{"formula": "Mg2Si2P2SbAs", "sg": "P1", "xc": "HSE06", "remark": "doubtful: it includes the strain energy of another functional's geometry", "ΔH_mix relative to MgSiPAs (Cc) and MgSiPSb (Cc) [meV/atom]": 9.818}